Computed values

* diamond-cubic Ge (space group Fd-3m), vanadium (V, which isn't a vacancy) on Ge's site, at the measured lattice, charge -1, spin 1, about Td symmetry, nucleus: Ge with 3 Ge at 2.44 Å and 1 V at 2.47 Å, 2.47 Å from the atom with the most spin, mean of 4 alike: HSE06 (remark: the isotropic part lacks core polarization) principal ⁷³Ge hyperfine value (smallest in size) 25.4 MHz, principal ⁷³Ge hyperfine value (middle in size) 25.4 MHz, principal ⁷³Ge hyperfine value (largest in size) 28.8 MHz